Computed values

## Os in P63/mmc, free-standing 1.65 nm diameter [10-10] nanowire, 72 atoms per repeat
r²SCAN results
density of states at the Fermi level: 0.884 states/(eV atom)

## Mo3Si (trimolybdenum silicide) in Pm-3n, randomly distributed Mo_Si substitutional defects, 12% of Si sites, equivalent to 3.1 per 100 total lattice sites
LDA on PBEsol geometries results
density of states at the Fermi level: 0.53 states/(eV atom)

## WC (tungsten carbide) in P-6m2, free-standing (0001) slab, 2.41 nm thick,, 17-atomic-layer slab with two W-terminated surfaces
r²SCAN results
density of states at the Fermi level: 0.159 states/(eV atom)

## Ta (tantalum metal) in Im-3m, randomly distributed P_Ta substitutional defects, defect-to-lattice-site ratio 6.0:100
r²SCAN on PBEsol geometries results
density of states at the Fermi level: 0.98 states/(eV atom)

## Cu (copper) in Fm-3m, freestanding nanowire (growth direction [110], diameter 0.63 nm), 7 atoms per unit cell
r²SCAN results
density of states at the Fermi level: 0.410 states/(eV atom)

## CuAl2 (copper dialuminide) in I4/mcm, free-standing (100) slab, 0.8 nm thick,, 8-layer slab, Al-terminated on both sides, outermost Al–Al interlayer spacing 1.09 Å before relaxation, ordered F adlayer on the top surface at 3.5 atoms/nm²
r²SCAN results
density of states at the Fermi level (per atom of the conductor): 0.316 states/(eV atom)

## MoSi2 in I4/mmm, antisite disorder, long-range order parameter 0.50, where 1 is ordered and 0 random
PBEsol results
remark: run without spin, though such a defect may be magnetic; the lattice partly rebuilt itself on relaxing; a cell changed shape, which a film might not allow
density of states at the Fermi level: 0.38 states/(eV atom)
energy above the perfect crystal: 0.438 eV/atom

## NiSi2 (nickel disilicide) in Fm-3m, randomly distributed C_Si substitutional defects, 4% of Si sites, equivalent to 2.9 per 100 total lattice sites
PBEsol results
density of states at the Fermi level: 0.27 states/(eV atom)

## Co (cobalt) in P63/mmc, randomly distributed O interstitials, 6.2 per 100 host sites, ferromagnetic initial configuration
LDA on PBEsol geometries results
density of states at the Fermi level: 0.98 states/(eV atom)

## WSi2 (tungsten disilicide) in I4/mmm, freestanding nanowire (growth direction [100], diameter 0.46 nm), 4 atoms per unit cell, composition W2Si2
PBEsol + non-self-consistent spin-orbit coupling on rescaled r²SCAN geometries results
remark: the relaxation wasn't fully converged; functionals differ widely on its moments; run without spin, though it may be magnetic
density of states at the Fermi level: 0.724 states/(eV atom)

## amorphous Rh80O20, melt-quenched
PBEsol results
remark: a learned potential made the glass
density of states at the Fermi level: 1.3 states/(eV atom)

## TiSi in Pnma, randomly placed Si vacancies, 6.2 per 100 lattice sites, or 12% of the Si sites
r²SCAN on PBEsol geometries results
density of states at the Fermi level: 0.66 states/(eV atom)

## Ru2Al3 in I4/mmm, Al lattice sites left vacant at random, 5% of Al sites, equivalent to 3.0 per 100 total lattice sites
PBEsol results
density of states at the Fermi level: 0.41 states/(eV atom)

## NiSi in Pnma, randomly placed interstitial H atoms, 3.1 per 100 lattice sites
r²SCAN on PBEsol geometries results
density of states at the Fermi level: 0.25 states/(eV atom)

## CoSi2 (cobalt disilicide) in Fm-3m, randomly distributed O interstitials, defect-to-lattice-site ratio 12.1:100
LDA on PBEsol geometries results
density of states at the Fermi level: 0.27 states/(eV atom)

## IrSi (iridium monosilicide) in Pnma, free-standing (001) slab, 0.63 nm thick,, atomic layers: 8, termination: Si on Ir (both surfaces), as-cut outer layer spacing: 0.89 Å
RPBE on rescaled r²SCAN geometries results
density of states at the Fermi level: 0.361 states/(eV atom)

## Rh in Fm-3m, free-standing 1.32 nm thick (111) film, 6 atomic layers
PBEsol + non-self-consistent spin-orbit coupling on rescaled r²SCAN geometries results
remark: functionals differ widely on its moments
density of states at the Fermi level: 1.49 states/(eV atom)

## Al3Ir in P63/mmc, Ir lattice sites left vacant at random, 25% of Ir sites, equivalent to 6.2 per 100 total lattice sites
PBEsol results
remark: the perfect host distorts too; many defects may have changed form on relaxing
density of states at the Fermi level: 0.24 states/(eV atom)

## RuAl in Pm-3m, free-standing 0.75 nm thick (100) film, 5 atomic layers, both faces Al-terminated, with 5.6 Cl atoms/nm² adsorbed in an ordered layer on the top face
PBEsol on rescaled r²SCAN geometries results
density of states at the Fermi level (per atom of the conductor): 0.364 states/(eV atom)

## Ir in Fm-3m, free-standing 0.68 nm thick (110) film, 5 atomic layers, with 9.5 Cl atoms/nm² adsorbed in an ordered layer on the top face
RPBE on rescaled r²SCAN geometries results
remark: functionals differ widely on its moments
density of states at the Fermi level (per atom of the conductor): 1.64 states/(eV atom)

## Au in Fm-3m, free-standing 0.24 nm thick (111) film, 1 atomic layer
PBEsol on rescaled r²SCAN geometries results
density of states at the Fermi level: 0.248 states/(eV atom)

## TaN (tantalum mononitride) in P-6m2, N lattice sites left vacant at random, 24% of N sites, equivalent to 11.8 per 100 total lattice sites
r²SCAN on PBEsol geometries results
density of states at the Fermi level: 0.26 states/(eV atom)

## NbAs (niobium arsenide) in I41md, freestanding nanowire (growth direction [110], diameter 0.96 nm), 20 atoms per unit cell, composition Nb10As10
PBEsol + non-self-consistent spin-orbit coupling on rescaled r²SCAN geometries results
remark: partly reconstructed from the ideal cut
density of states at the Fermi level: 0.648 states/(eV atom)

## Ni2Si in Pnma, antisite disorder, long-range order parameter 0.74, where 1 is ordered and 0 random
r²SCAN on PBEsol geometries results
remark: a cell changed shape, which a film might not allow
density of states at the Fermi level: 0.53 states/(eV atom)
energy above the perfect crystal: 0.156 eV/atom